Calculated properties

We ran r2SCAN+rVV10 on the reaction Si-H + CH3OH → Si-OCH3 + H2 of one molecule with one Si-H bond in hydrogenated amorphous silicon carbonitride (a-SiCN:H, 39 at.% H, Si<sub>36</sub>N<sub>22</sub>C<sub>28</sub>H<sub>54</sub> cell) (at one 1.49 Å bond picked as typical, with the attacked Si bonded to 1 H, 2 N and 1 C, and the leaving H to 1 Si, at the transition state) (remark: the glass is a bond-switching model) and found that its Bader charge of the attacked Si is 2.96 e, its Bader charge of the leaving H is -0.50 e, its Bader charge of the molecule's O is -1.26 e and its Bader charge of the transferred H is 0.44 e. We ran PBEsol (partly with r2SCAN force constants) + T-matrix and Boltzmann transport on Co<sub>In</sub> in GaInO<sub>4</sub>Zn (R3m) (ordered model, neutral, 1e20 defects/cm³, averaged over directions) (remark: the same calculation in r2SCAN missed its lab check; the real, disordered material conducts heat much less well) and found that its lattice thermal conductivity at 300 K (free paths limited by boundaries to 20 nm) is 5.06 W/(m K), its lattice thermal conductivity at 300 K (free paths limited by boundaries to 100 nm) is 8.91 W/(m K) and its lattice thermal conductivity at 300 K (free paths limited by boundaries to 1000 nm) is 15.2 W/(m K). When Ir<sub>Ge</sub> in diamond-cubic Ge (Fd-3m) (at the measured lattice, charge +1, atom: Ge with 1 Ir at 2.38 Å and 3 Ge at 2.48 Å, 2.4 Å from the defect) is calculated with PBEsol ΔSCF on r2SCAN geometries (remark: such values missed their lab check; one k-point can split like atoms by about 0.3 eV; less sure, as charge may have moved towards the hole), the core-level Ge 2p binding-energy shift (relative to the perfect crystal) is 0.06 eV. When the reaction O-H* + Ru(PhEt)(Et-chd) → O-Ru(Et-chd)(PhEt·H)* (Ru(PhEt)(Et-chd) = (1-ethyl-1,4-cyclohexadiene)(ethylbenzene)ruthenium) on Cu2O(100) with 5.6 bridging OH per nm² (a model of copper's native oxide) (1.43 nm² cell, gas at 10 Pa) is calculated with transition-state theory on optB88-vdW//r2SCAN+rVV10 (remark: r2SCAN+rVV10 missed its lab check on sticking probabilities; a lower path may exist; crowded by its periodic images; the product can fall back, so it assumes a further step that takes 1 s; with estimated vibrations), the log10 of the net rate per site in s⁻¹, ignoring competing reactions (150 °C) is -13.6, the log10 of the net rate per site in s⁻¹, ignoring competing reactions (250 °C) is -14.0, the log10 of the net rate per site in s⁻¹, ignoring competing reactions (350 °C) is -14.3 and the log10 of the net rate per site in s⁻¹, ignoring competing reactions (450 °C) is -14.5. When O interstitial near the amorphous HfO<sub>2</sub>/amorphous InGaZnO<sub>4</sub> interface (0.5 Å into the amorphous HfO2 from interface 1, bonded to 1 Hf + 1 O + 1 Zn at charge 0, bonded to 1 Hf + 1 In + 1 Zn at charge -2) is calculated with DFT-HSE06 (remark: one site in one model; a metastable level; includes a wider rearrangement of the stack; not converged with the cell's size; its depth differs with its charge; this method missed its lab check; includes rebonding), the vertical level above valence band of amorphous InGaZnO4 (charge -1 to -2) is 3.73 eV, the relaxation energy after the vertical transition (charge -1 to -2) is 2.36 eV and the mass-weighted displacement ΔQ between the charge states (-1/-2) is 22.6 amu^½ Å. We ran r2SCAN + Landauer transport on the (22-45)[1-100] symmetric tilt grain boundary in hcp Hf (remark: this method missed its lab check; may depend on the cell's size) and found that its specific resistance is 3.28 fΩ m², its mean electron reflection probability is 63.7 % and its Landauer conductance per area is 0.1945 ×10¹⁵ S/m². When an O atom (neighbours Ga at 1.82 Å (which has 3 O), Ga at 1.85 Å (5 O), Ga at 2.06 Å (5 O); 3.77 Å from the defect) at interstitial H (charge 0; as a hydroxyl; nearest metals Ga at 2.4 Å, Ga at 2.6 Å, Ga at 2.6 Å, Ga at 3.2 Å and Ga at 3.2 Å) in Ga<sub>2</sub>O<sub>3</sub> in the amorphous phase is calculated with LAK on r2SCAN geometries (remark: a learned potential made the glass; this form is never the stable one in HSE06), the net s spin on the atom (in its PAW sphere) is 0.008 electrons and the net p spin on the atom (in its PAW sphere) is 0.052 electrons. When P<sub>O</sub> in rock salt MgO (charge +1, spin 1, about D3d symmetry, nucleus: O with 6 Mg at 2.09 to 2.12 Å, 3.04 Å from the atom with the most spin, mean of 6 alike) is calculated with r2SCAN on HSE06 geometries (remark: in a test radical the isotropic part was over 25% off the all-electron value), the isotropic ¹⁷O hyperfine coupling a is -1.70 MHz and the axial ¹⁷O hyperfine coupling b (A∥ = a + 2b) is -1.77 MHz. We ran rev-vdW-DF2 on MeSH adsorbed on bare θ-TaN(0001), ending in Ta (coverage 1.12 per nm², intact) (remark: the same calculation in r2SCAN+rVV10 missed its lab check; the surface is metastable, as it has a lower form; at best metastable, as a reacted form is lower in r2SCAN+rVV10) and found that its adsorption energy (negative if bound) is -2.04 eV. When the V<sub>C</sub>-V<sub>C</sub> complex in 4H-CSi (4H polytype, charge -1, spin 1/2, on the quasi-cubic site of C and the quasi-cubic site of C, about C1 symmetry, nucleus: Si with 3 C at 1.87 to 1.93 Å, 3.12 Å from the atom with the most spin) is calculated with DD-PBE0 on HSE06 geometries (remark: the isotropic part lacks core polarization), the isotropic ²⁹Si hyperfine coupling a is -103 MHz and the axial ²⁹Si hyperfine coupling b (A∥ = a + 2b) is -9.45 MHz. When a C atom (in C9H15Pt; bonded to H, 2 C and Pt, and to Ru of the surface; C-C 1.46 to 1.48 Å, C-Pt 2.41 Å, C-surface Ru 2.32 Å; one of 2 alike) of the adsorbed product of the step Pt(MeCp)Me3 → C9H15Pt* + H* (Pt(MeCp)Me3 dissociates at a C-H bond of the ring's methyl) on clean Ru(0001) (coverage 0.99 per nm²) is calculated with r2SCAN ΔSCF on r2SCAN+rVV10 geometries (remark: its lab check passed, but had no case like this; the product may have lower forms), the core-level C 1s binding energy (from the Fermi level, calibrated to one measured line) is 285.00 eV. We ran transition-state theory on optB88-vdW//r2SCAN+rVV10 on the reaction HfCp(NMe2)3 → Hf(C5H5)(NMe2)2* + NMe2* (HfCp(NMe2)3 = (cyclopentadienyl)tris(dimethylamido)hafnium) at a full inhibitor layer of ethanethiol (bound by EtSH → C2H5S* + ½ H2; 6.1 per nm²), less one molecule per cell, on clean W(110) (1.48 nm² cell, gas at 10 Pa) (remark: not checked against measurements; from a constrained structure, not a true saddle; the final products' energy is unknown; the inhibitors move aside, over an unknown barrier; with estimated vibrations) and found that its log10 of the net rate per site in s⁻¹, ignoring competing reactions (150 °C) is -40.3, its log10 of the net rate per site in s⁻¹, ignoring competing reactions (250 °C) is -34.0 and its log10 of the net rate per site in s⁻¹, ignoring competing reactions (350 °C) is -29.6. We ran ωB97M-V//ωB97X-D3(BJ) on the gas-phase ion-pair formation e⁻ + Si(NEtMe)(OMe)3 → Si(OMe)3⁻ + NEtMe⁺ (rearranged) + e⁻ (remark: not checked against measurements) and found that its thermochemical threshold energy at 0 K is 8.10 eV. We ran r2SCAN + Boltzmann transport with a constant mean free path on GaPt<sub>3</sub> (I4/mcm) (r2SCAN structure) (remark: this method missed its lab check; the lattice has imaginary phonons at 295 K in one or more functionals; the mean Hall coefficient's sign depends on the scattering that is assumed) and found that its ordinary weak-field Hall coefficient at 295 K (negative if electron-like) (field along a) is -1.01 ×10⁻¹⁰ m³/C, its ordinary weak-field Hall coefficient at 295 K (negative if electron-like) (field along c) is -0.131 ×10⁻¹⁰ m³/C and its ordinary weak-field Hall coefficient at 295 K (negative if electron-like) (averaged over directions) is -0.714 ×10⁻¹⁰ m³/C. When an isolated system of one neutral iron atom and one neutral copper atom (lowest electronic state found, relative to the separate atoms) is calculated with scalar-relativistic PBE0 (remark: not checked against measurements), the interaction energy (0.25 Å apart) is 8045.5 eV, the interaction energy (0.3 Å apart) is 5202.7 eV, the interaction energy (0.35 Å apart) is 3553.1 eV, the interaction energy (0.4 Å apart) is 2480.7 eV, the interaction energy (0.45 Å apart) is 1698.2 eV and the interaction energy (0.5 Å apart) is 1185.2 eV. We ran r2SCAN+rVV10//rev-vdW-DF2 on CH<sub>3</sub>CCH adsorbed on the Mo (321) facet (remark: the same calculation in rev-vdW-DF2 missed its lab check) and found that its adsorption energy (negative if bound) is -4.06 eV and its formation energy (against CH4(g) and H2(g)) is 1.24 eV. When the reaction Al(C₂H₅)₃* + RuCl₄* → Al(C₂H₅)₃Cl* + RuCl₃* on the Al-terminated RuAl(100) surface is calculated with harmonic transition-state theory on RPBE//rev-vdW-DF2 (remark: close to its periodic image, so may depend on the cell's size; only an estimate, as no saddle converged), the log10 of the forward rate constant in s⁻¹ (200 °C, per site at unit coverages) is 7.0, the log10 of the forward rate constant in s⁻¹ (300 °C, per site at unit coverages) is 8.1 and the log10 of the forward rate constant in s⁻¹ (400 °C, per site at unit coverages) is 8.8. When gaseous SnCl3(acac) (name: (acetylacetonato)trichlorotin) is calculated with binary-encounter-Bethe (BEB) theory on Hartree-Fock orbitals with an ωB97M-V threshold (remark: not checked against measurements), the peak total electron-impact ionization cross section is 24.9 Å² and the electron energy at the peak of the ionization cross section is 78 eV. We ran r2SCAN+rVV10//rev-vdW-DF2 on Al/Rh-terminated RhAl(110) with adsorbed C<sub>2</sub>H<sub>5</sub> (remark: the same calculation in rev-vdW-DF2 missed its lab check) and found that its formation energy (against CH4(g) and H2(g)) is 1.39 eV. When the reaction B2H6(g) → BH3* + BH3(g) (dissociative adsorption) at the two atoms of one dimer (bare Si and bare Si) on Si(001)-(2×1):Br surface, apart from the reacting sites (2.36 nm² cell) is calculated with r2SCAN+rVV10, the length of the new B-Si bond in the product is 2.26 Å. We ran LC-ωPBE-D3(BJ)/SMD//B3LYP-D4 on the aqueous oxidation of the Ge-Si bond of GeF3-SiH3 (a cluster model of SiGe) by H2O2 (3 further explicit waters, etchant at 1 mol/L, multistep oxidation) (remark: this method missed its lab check; the change with temperature is unreliable; another path, with a much lower barrier, may be taken instead; ωB97M-V's barriers for Ge and SiGe are far above those from measured etch rates) and found that its log10 of the Eyring rate per bond in s⁻¹ (80 °C, 1 mol/L of etchant) is 1.7. When CH<sub>2</sub>NH(a) → CH<sub>2</sub>N(a) + H(a) on the Si-terminated (10-12) face of NbSi<sub>2</sub> is calculated with harmonic transition-state theory on rev-vdW-DF2 (remark: this method missed its lab check on barriers; the surface itself rearranges), the log10 of the forward rate constant in s⁻¹ (200 °C) is 5.7, the log10 of the forward rate constant in s⁻¹ (300 °C) is 7.0, the log10 of the forward rate constant in s⁻¹ (400 °C) is 8.0, the log10 of the backward rate constant in s⁻¹ (300 °C, per site at unit coverages) is 1.9 and the log10 of the reaction probability per collision from the gas (300 °C) is 0.0. When a Ga vacancy near the interface of pseudomorphic Al0.5Ga0.5N on GaN(0001) (6.0 Å into the Al0.5Ga0.5N from interface 2, the N face, (000-1), of GaN against Al0.5Ga0.5N, at a site bonded to 4 N) is calculated with DFT-r2SCAN (remark: one site in one model; one charge is only metastable; the defect moves or rebonds away from this site; includes a wider rearrangement of the stack; not converged with the cell's size; the same calculation in HSE06 missed its lab check), the transition level above valence band of GaN (+4/+3) is -0.68 eV. We ran harmonic transition-state theory on r2SCAN+rVV10//rev-vdW-DF2 on the reaction BC* → B* + C* on Al/Ni-terminated NiAl(110) (remark: the same calculation in rev-vdW-DF2 missed its lab check on barriers; the saddle has no imaginary mode on a rigid slab) and found that its log10 of the forward rate constant in s⁻¹ (200 °C) is -2.2, its log10 of the forward rate constant in s⁻¹ (300 °C) is 0.4, its log10 of the forward rate constant in s⁻¹ (400 °C) is 2.3 and its log10 of the backward rate constant in s⁻¹ (300 °C, per site at unit coverages) is -0.6.